Computed values

optB88-vdW gives the (010) surface of La2IrPd [Amm2] (7.9 Å film) (remark: doubtful: it includes the strain energy of another functional's geometry) a surface energy per unit area of 1.39 J m⁻².
HISS gives a (101)-oriented surface of PtTe [P4₂/mmc, #131] (3.4 Å thin film) (remark: doubtful: it includes the strain energy of another functional's geometry) a surface energy per unit area of 0.86 J m⁻².
SevenNet-l3i5 (machine-learned potential) gives a (112̄0)-oriented surface of Mo₂Ru₄CuAl [R3̄m, #166] (10.6 Å thin film) a surface energy per unit area of 2.10 J m⁻².
r2SCAN+SOC predicts that the (10-10) surface of Ba2MgF6 [P-3m1] (9.9 Å film) (remark: doubtful: it includes the strain energy of another functional's geometry) has a surface energy per unit area of 0.70 J m⁻².
LDA predicts that a (100)-oriented surface of ordered In₀.₈Al₀.₂P₀.₂As₀.₈ [I4̄m2, #119] (8.4 Å thin film) (remark: doubtful: it includes the strain energy of another functional's geometry) has a surface energy per unit area of 0.70 J m⁻².
r²SCAN gives a (101)-oriented surface of Ti₅CrRh₄ [P4/mmm, #123] (11.7 Å thin film) (remark: doubtful) a surface energy per unit area of 2.29 J m⁻².
HSE gives the (110) surface of Cu2CdSiS2Te2 [Fmm2] (11.5 Å film) a surface energy per unit area of 0.32 J m⁻².
HSE12s predicts that a (112̄0)-oriented surface of GdGa₂ [P6/mmm, #191] (8.4 Å thin film) (remark: doubtful: it includes the strain energy of another functional's geometry) has a surface energy per unit area of 1.37 J m⁻².
SevenNet-0 (machine-learned potential) gives a (010)-oriented surface of ordered CdS₀.₇₅Se₀.₂₅ [C2/m, #12] (9.6 Å thin film) a surface energy per unit area of 0.49 J m⁻².
GGA-PBEsol gives the (11-20) surface of V3AgS6 [R-3] (5.5 Å film) (remark: doubtful: the reference from which the result counts may be unsound) a surface energy per unit area of 0.46 J m⁻².
LDA predicts that a (100)-oriented surface of ordered InAs₀.₆Sb₀.₄ [C2/m, #12] (9.3 Å thin film) (remark: doubtful: it includes the strain energy of another functional's geometry) has a surface energy per unit area of 0.67 J m⁻².
r²SCAN predicts that a (001)-oriented surface of NiCu [I4₁/amd, #141] (8.7 Å thin film) (remark: doubtful) has a surface energy per unit area of 2.09 J m⁻².
r²SCAN predicts that the (110) surface of Co4NiAl5 [P4/mmm] (6.0 Å film) has a surface energy per unit area of 2.30 J m⁻².
r²SCAN gives the (110) surface of TaMnFeSn [F-43m] (8.6 Å film) a surface energy per unit area of 1.27 J m⁻².
TM gives the (11-20) surface of MgScAu2Si2 [P-6m2] (4.2 Å film) (remark: doubtful: it includes the strain energy of another functional's geometry) a surface energy per unit area of 1.52 J m⁻².
GGA-PBEsol gives a (112̄0)-oriented surface of ordered Cd₀.₂₅Zn₀.₇₅Se₀.₇₅Te₀.₂₅ [P3m1, #156] (10.3 Å thin film) a surface energy per unit area of 0.20 J m⁻².